Computed values

With DFT-r2SCAN, we obtain for the (11-20) surface of K2AgCoH6 (P-3m1) (8.4 Å film) a specific surface energy of 0.38 J m⁻².
With r²SCAN+SOC, we obtain for the (110) surface of ScPtAgIn (F-43m) (film 11.6 angstroms in thickness) (remark: doubtful: it includes the strain energy of another functional's geometry) a specific surface energy of 1.16 J m⁻².
Calculations on the (100) surface of TaNb2Ru5 (Pbam) (film 8.1 angstroms in thickness) with PET-MAD-S 1.6 (machine-learned potential) yield a specific surface energy of 3.10 J m⁻².
With vdW-DF-cx, we obtain for the (110) surface of PtNiAl2 (Fm-3m) (film 10.5 angstroms in thickness) (remark: doubtful: it includes the strain energy of another functional's geometry) a specific surface energy of 1.64 J m⁻².
Calculations on the (11-20) surface of MgPbF6 (R-3) (film 13.3 angstroms in thickness) with vdW-DF3-opt2 (remark: doubtful: it includes the strain energy of another functional's geometry) yield a specific surface energy of 0.73 J m⁻².
With DFT-r2SCAN, we obtain for the (100) surface of Ca2PtO4 (Pbam) (film 8.6 angstroms in thickness) a specific surface energy of 2.03 J m⁻².
Calculations on the (010) surface of arsenopyrite-type FeAsSe (film 11.6 angstroms in thickness) with DFT-r2SCAN yield a specific surface energy of 1.14 J m⁻².
With EAM (force field), we obtain for the (11-20) surface of CoNi3 (P-6m2) (film 6.1 angstroms in thickness) a specific surface energy of 2.09 J m⁻².
With DFT-r2SCAN, we obtain for the (001) surface of Rb2VSe5 (C2) (9.8 Å film) (remark: not the ground state) a specific surface energy of 0.29 J m⁻².
Calculations on the (010) surface of Mg2CuNiGe2 (Ibam) (film 6.2 angstroms in thickness) with OFR2 (remark: doubtful: it includes the strain energy of another functional's geometry) yield a specific surface energy of 0.92 J m⁻².
Calculations on the (100) surface of V4Ru4Ni5 (I4/m) (film 4.6 angstroms in thickness) with DFT-r2SCAN yield a specific surface energy of 2.96 J m⁻².
Calculations on the (110) surface of Ba2MgSeO6 (Fm-3m) (film 11.2 angstroms in thickness) with DFT-PBEsol yield a specific surface energy of 1.14 J m⁻².
With DFT-HSE06, we obtain for the (100) surface of Pt4Ni3Ga (I4/mmm) (film 5.8 angstroms in thickness) (remark: doubtful: it includes the strain energy of another functional's geometry) a specific surface energy of 1.85 J m⁻².
With DFT-r2SCAN, we obtain for the (001) surface of Rb2MoO2S2 (C2/c) (film 8.4 angstroms in thickness) a specific surface energy of 0.16 J m⁻².
Calculations on the (100) surface of YZrAs (I4/mmm) (film 4.0 angstroms in thickness) with PET-OMAD-S (machine-learned potential) yield a specific surface energy of 1.36 J m⁻².
With DFT (LDA), we obtain for the (110) surface of cesium borohydride (F-43m) (film 12.8 angstroms in thickness) a specific surface energy of 0.26 J m⁻².
Calculations on the (100) surface of SrNiSiN (P4/nmm) (film 3.7 angstroms in thickness) with DFT-r2SCAN yield a specific surface energy of 1.28 J m⁻².
Calculations on the (100) surface of Ba2Sr2P2O (I4/mmm) (film 4.8 angstroms in thickness) with sX-LDA (remark: doubtful: it includes the strain energy of another functional's geometry) yield a specific surface energy of 0.65 J m⁻².
With DFT-r2SCAN, we obtain for the (110) surface of VCrMnGe (F-43m) (film 8.1 angstroms in thickness) (remark: doubtful) a specific surface energy of 1.71 J m⁻².
With DFT-PBEsol, we obtain for the (110) surface of Sr5MgIn4 (P4/mmm) (film 8.6 angstroms in thickness) a specific surface energy of 0.62 J m⁻².
With DFT-PBEsol, we obtain for the (100) surface of MgZr2In (I4/mmm) (film 8.7 angstroms in thickness) a specific surface energy of 1.50 J m⁻².
With DFT (LDA), we obtain for the (001) surface of PdPS (P213) (8.7 Å film) (remark: doubtful: it includes the strain energy of another functional's geometry) a specific surface energy of 0.69 J m⁻².
With DFT-PBEsol, we obtain for the (100) surface of Ga3PAs2 (C2) (film 11.8 angstroms in thickness) a specific surface energy of 0.77 J m⁻².
Calculations on the (101) surface of HfMo2Ga2 (P4/mbm) (10.6 Å film) with DFT-HSE06 (remark: doubtful: it includes the strain energy of another functional's geometry) yield a specific surface energy of 2.52 J m⁻².
With DFT-r2SCAN, we obtain for the (110) surface of pyrite-type GeN2 (Pa-3) (film 9.9 angstroms in thickness) a specific surface energy of 2.71 J m⁻².
Calculations on the (100) surface of HfAuAg (P4/nmm) (10.3 Å film) with DFT-PBEsol yield a specific surface energy of 1.77 J m⁻².
With PET-OMat-S (machine-learned potential), we obtain for the (010) surface of MgNi2As (Cmcm) (4.8 Å film) a specific surface energy of 0.94 J m⁻².
Calculations on the (110) surface of TaPtZn2 (P4mm) (film 6.0 angstroms in thickness) with DFT-PBEsol yield a specific surface energy of 1.94 J m⁻².
Calculations on the (100) surface of Zr3Cu4Al2 (C2/m) (film 8.7 angstroms in thickness) with MACE-MPA-0 (machine-learned potential) yield a specific surface energy of 1.61 J m⁻².
Calculations on the (100) surface of V3Co7 (C2/m) (film 6.2 angstroms in thickness) with MEAM (force field) yield a specific surface energy of 2.36 J m⁻².
Calculations on the (11-20) surface of Al (R-3m) (11.4 Å film) with MEAM (force field) yield a specific surface energy of 0.87 J m⁻². As measured, Al (Fm-3m) has a mean surface energy of 0.98 J/m² (solid-vapor surface).
With EAM (force field), we obtain for the (001) surface of Pd8Au3 (C2/m) (film 9.7 angstroms in thickness) a specific surface energy of 1.63 J m⁻².